Calculated properties

r²SCAN+rVV10 run on tetragonal PbTe2 [I4/mcm, No. 140] finished: magnetic moment per atom = 0.00 Bohr magnetons per atom
r2SCAN run on Ti3SnN [Cmcm] finished: magnetic moment per atom = 0.00 Bohr magnetons per atom
r2SCAN run on PdAlSi [F-43m] finished: magnetic moment per atom = 0.00 Bohr magnetons per atom
r2SCAN run on orthorhombic ThIrSb3 [Pbcm, No. 57] finished: magnetic moment per atom = 0.00 Bohr magnetons per atom
r2SCAN run on orthorhombic RuBeSi [Fdd2, No. 43] finished: magnetic moment per atom = 0.00 Bohr magnetons per atom
HSEsol run on monoclinic ZnTi3O7 [Cc, No. 9] finished: magnetic moment per atom = 0.00 Bohr magnetons per atom
r2SCAN run on La3TaV2O12 [C2/c] finished: magnetic moment per atom = 0.00 Bohr magnetons per atom
r²SCAN+rVV10 run on orthorhombic AgNbO3 [Pbcm, No. 57] finished: magnetic moment per atom = 0.00 Bohr magnetons per atom
PBEsol run on tetragonal CsBa2Bi2O7 [I4/mmm, No. 139] finished: magnetic moment per atom = 0.00 Bohr magnetons per atom
r²SCAN+rVV10 run on Bi3Sb6Te [R3m] finished: magnetic moment per atom = 0.00 Bohr magnetons per atom
PBEsol run on tetragonal YInSn2 [P4/mmm, No. 123] finished: magnetic moment per atom = 0.00 Bohr magnetons per atom
r²SCANh run on rhombohedral Na2InRhS4 [R-3m, No. 166] finished: magnetic moment per atom = 0.00 Bohr magnetons per atom
r²SCAN+rVV10 run on orthorhombic ordered In0.5Al0.5Sb [Pna21, No. 33] finished: magnetic moment per atom = 0.00 Bohr magnetons per atom
r2SCAN run on cubic YB12 [Fm-3m, No. 225] finished: magnetic moment per atom = 0.00 Bohr magnetons per atom
HSE06 run on monoclinic Cs2Li2HfO4 [C2/m, No. 12] finished: magnetic moment per atom = 0.00 Bohr magnetons per atom
r2SCAN run on pyrochlore Y2Pt2O7 finished: magnetic moment per atom = 0.00 Bohr magnetons per atom
r2SCAN run on Sr3PbO4 [I-43m] finished: magnetic moment per atom = 0.00 Bohr magnetons per atom
r²SCAN+rVV10 run on BeGeN2 [I-42d] finished: magnetic moment per atom = 0.00 Bohr magnetons per atom
r2SCAN run on monoclinic RhGa6 [C2/c, No. 15] finished: magnetic moment per atom = 0.00 Bohr magnetons per atom
r2SCAN run on Gd2Mn2O7 [Fd-3m] finished: magnetic moment per atom = 1.82 Bohr magnetons per atom
vdW-DF3-opt2 run on orthorhombic CsMgInS3 [Cmcm, No. 63] finished: magnetic moment per atom = 0.00 Bohr magnetons per atom
r2SCAN run on Sr2InO(OH)3 [P3m1] finished: magnetic moment per atom = 0.00 Bohr magnetons per atom
r2SCAN run on α-P3N5 [C2/c, No. 15] finished: magnetic moment per atom = 0.00 Bohr magnetons per atom
r2SCAN run on tetragonal NiZnAl4 [P4/nbm, No. 125] finished: magnetic moment per atom = 0.00 Bohr magnetons per atom